trigonal VTcCl6 in P31m was studied in r²SCAN+rVV10, where its density equals 3.18 g/cm³, its energy above competing phases equals -38 meV/atom and its cohesive energy equals 3.81 eV/atom.